First-principles data

Task: estimate the WC result for the (001) surface of LaIn3Bi2 in C2/c (9.2 Å film).
Answer: electron work function 3.74 eV

Task: estimate the DFT-r2SCAN result for Ag substituting for Sn (7-fold site) in Ru3Sn7 in Im-3m (1 in 28) (remark: doubtful).
Answer: substitutional energy 1.73 eV

Task: estimate the optB88-vdW result for a neutral Pd-on-Pt antisite defect in PdPtSc2 in Fm-3m, #225 (32-atom cell, μ_i = μ_i(pure element)) (remark: doubtful: it includes the strain energy of another functional's geometry).
Answer: defect formation enthalpy ΔH_f 0.78 eV

Task: estimate the DFT-r2SCAN result for a P-on-S substitution (next to 3 In and 1 Rh) in In2RhS4 in Imma, #74 (1/16 substitution).
Answer: electronic DOS in a window of about ±0.4 eV centered on the Fermi energy 0.245 states/eV per atom

Q: What does DFT-r2SCAN give for a neutral missing Au atom in InAuRh2 in P4/mmm, #123 (32-atom cell, μ_i = μ_i(pure element))?
A: The defect formation enthalpy ΔH_f is 1.77 eV.

Q: What does DFT-HSE06 give for the (010) face of Al2Ga3As4Sb in Cm, #8 (6.1 Å slab)?
A: The valence band maximum below the vacuum level is 5.46 eV.

Q: What does DFT-PBEsol give for MoMn2Al in Fm-3m?
A: The atomic volume is 12.3 Å³ per atom.

Q: What does DFT-PBEsol give for Zr substituting for Ti (next to 4 Ga and 8 Ti) in Ti2Ga in Cmcm (1 in 24)?
A: The substitutional energy is 0.47 eV.

Q: What does DFT-HSE06 give for a Pb-on-Ti substitution (14-fold site) in NiTi2 in Fd-3m, #227 (1/16 substitution)?
A: The electronic DOS in a window of about ±0.4 eV centered on the Fermi energy is 0.541 states/eV per atom.

Q: What does OFR2 give for OsYBa2O6 in Fm-3m, #225 (remark: not the ground state; doubtful: it includes the strain energy of another functional's geometry)?
A: The enthalpy of formation is -2.61 eV atom⁻¹.

Task: estimate the DFT-r2SCAN result for Mn substituting for V in SrVO2H in P4/mmm (1 in 8).
Answer: electronic DOS in a window of about ±0.4 eV centered on the Fermi energy 0.244 states/eV per atom, spin polarization near E_F 98.74 %, total magnetic moment per cell 18 μB and maximum atom-resolved spin moment 3.507 μB

Q: What does DFT-PBEsol give for the (110) surface of Sc5As4Se in I4/m (12.1 Å film)?
A: The surface energy σ is 1.26 J/m².

Task: estimate the r²SCAN+SOC result for Pt8La3Ca in Cm, #8.
Answer: electronic DOS in a window of about ±0.4 eV centered on the Fermi energy 0.519 states/eV per atom

Task: estimate the DFT-PBEsol result for the (10-10) face of Pd6Ca2As3 in P-62m, #189 (18.9 Å slab).
Answer: electronic DOS in a window of about ±0.2 eV centered on the Fermi energy 0.357 states/eV per atom

Task: estimate the r²SCAN+SOC result for Zr substituting for Nb (3-fold site) in HfNb2WC3 in R3m (1 in 14).
Answer: electronic DOS in a window of about ±0.4 eV centered on the Fermi energy 0.356 states/eV per atom

Q: What does DFT-r2SCAN give for a Li-on-Al substitution in rhombohedral AlBiO3 (1/8 substitution)?
A: The substitutional energy is 6.08 eV.